crystal  space group  system  functional  remark  result  measured
tetragonal MnSi  P4/mmm  -  r²SCAN  -  largest atomic moment 1.71 μB; magnetisation 0.00 T; size of the spin polarisation at Fermi level 0.00 %; lead of parallel spins over the best other order -66.2 meV per magnetic atom  MnSi (B20, P213): saturation magnetisation = 0.205 T (bulk); MnSi (cubic B20, P213): ordered moment = 0.4 μB (for Mn, helimagnetic ordered state)
tetragonal CTiV₂  P4/nmm  -  r²SCAN  -  bulk modulus 188 GPa  -
GaGeNbO6  P321  no spin  r2SCAN+U  -  density 6.06 g/cm³  -
orthorhombic FeHfMnN₃  Pmn2₁  -  r²SCAN  -  volume 11.6 Å³/atom  -
YNiSi  P-6m2  -  r²SCAN  -  shear modulus 43 GPa; Young's modulus 115 GPa  -
orthorhombic Ge₂S₆Te  Cmmm  -  r2SCAN+rVV10  -  volume 25.2 Å³/atom  -
tetragonal NbO₈YZr₂  I-42m  (0 0 1) slab  r²SCAN  -  surface energy 1.09 J/m2  -
orthorhombic Li₅NbO₄  Pnma  -  r²SCAN  -  density 3.54 g/cm³; energy above competing phases 91 meV/atom; cohesive energy 4.71 eV/atom  -
cubic B₂S₃  I2₁3  (3 1 0) slab  r²SCAN  may be polar  surface energy 0.18 J/m2  -
tetragonal Ga₈Mn₄Sc  I4/mmm  -  r²SCAN  the magnetic order is undecided  net moment 0.78 μB/atom  -
monoclinic F₇Mn₂Mo  C2  -  r2SCAN+U  -  bulk modulus 59 GPa  -
orthorhombic Bi₂InPd₈  Immm  -  r²SCAN  -  energy of formation -0.33 eV/atom  -